Calculated properties

Task: estimate the DFT-r2SCAN result for the Hf-Ni-Be compound Hf2NiBe3 (space group R-3m, rhombohedral).
Answer: rigidity modulus 78 GPa and E 195 GPa

Task: estimate the r2SCAN+rVV10 result for Rb2Tl2Al3F13 (rubidium thallium aluminum fluoride) (space group C2/m, monoclinic).
Answer: rigidity modulus 25 GPa and E 64 GPa

Q: What does DFT-PBE give for willemite-II Si3N4?
A: The rigidity modulus is 148 GPa and the E is 372 GPa.
Experimentally, Si3N4 (P63/m) has a Young's modulus of 310 GPa (ceramic, hot-pressed, >95% Si3N4). Experimentally, Si3N4 (β, P63/m) has a shear modulus of 123 GPa.

Q: What does DFT-r2SCAN give for the Nb-Mn-Co compound NbMnCo2 (space group Fm-3m, cubic)?
A: The rigidity modulus is 94 GPa and the E is 242 GPa.

Task: estimate the DFT-r2SCAN result for RbTaF6 (space group Fm-3m).
Answer: rigidity modulus 4 GPa and E 12 GPa

Q: What does DFT-r2SCAN give for AcBeGa (space group P63/mmc)?
A: The rigidity modulus is 32.4 GPa and the E is 82 GPa.

Task: estimate the r2SCAN+rVV10 result for Cs3Zn4Sb5O18 (space group C2/m, monoclinic).
Answer: rigidity modulus 25 GPa and E 65 GPa

Task: estimate the DFT-r2SCAN result for Li2YbO2 (lithium ytterbium oxide) (space group P-3m1, trigonal).
Answer: rigidity modulus 77.1 GPa and E 185 GPa

Task: estimate the DFT-r2SCAN result for KCeSe4 (potassium cerium selenide) (space group P4/nbm, tetragonal).
Answer: rigidity modulus 19.9 GPa and E 50 GPa

Task: estimate the DFT-r2SCAN result for LiGa3 (space group Pm-3m).
Answer: rigidity modulus 25 GPa and E 64 GPa

Task: estimate the r2SCAN+rVV10 result for CsHg2Br5 (cesium mercury bromide) (space group P2_1/m, monoclinic).
Answer: rigidity modulus 6 GPa and E 17 GPa

Task: estimate the DFT-r2SCAN result for the Ir-Cu-Au-Be compound Ir2Cu3Au3Be4 (space group P4/mmm, tetragonal).
Answer: rigidity modulus 62 GPa and E 167 GPa

Q: What does DFT-PBE give for InAlO3 (indium aluminum oxide) (space group Pnma, orthorhombic)?
A: The rigidity modulus is 102 GPa and the E is 259 GPa.

Task: estimate the DFT-r2SCAN result for Th2VS5 (space group Pbam).
Answer: rigidity modulus 41.5 GPa and E 106 GPa

Q: What does DFT-r2SCAN give for LuHf4Ga4As (lutetium hafnium gallium arsenide) (space group Pmmn, orthorhombic)?
A: The rigidity modulus is 76 GPa and the E is 189 GPa.

Task: estimate the DFT-r2SCAN result for WCrSi (tungsten chromium silicide) (space group Cmcm, orthorhombic) (no spin).
Answer: rigidity modulus 140 GPa and E 361 GPa